Simulation summary

amorphous SiO2 with 4.1 Si-CH3 per nm², reaction HfCl4 → HfCl3* + Cl*, 1.45 nm² cell, gas at 10 Pa | transition-state theory on rev-vdW-DF2//r²SCAN+rVV10 (remark: this method missed its lab check on sticking probabilities; an unconfirmed saddle; may include the release of crowding strain; one patch of a glass that a learned potential made; the slab may have a lower form; with estimated vibrations) | log10 of the surface reaction rate constant relative to the adsorbed state, k in s⁻¹, T = 250 °C: -4.3